With r²SCAN+U, we obtain for LaMnAlO4 (Pnma) a theoretical Eg of 2.77 eV.

With r²SCAN, we obtain for Ba3Ir3MnO14 (Cm, No. 8) a net magnetization per magnetic atom after relaxation of the spin directions of 0.20 μ_B.

With r²SCAN+rVV10, we obtain for OSeTe (P2_1, No. 4) an atomic volume of 23.8 Å³/atom.

Calculations on B2Co2O3Se3 (P3, No. 143) with r²SCAN+rVV10 yield an atomic volume of 14.9 Å³/atom.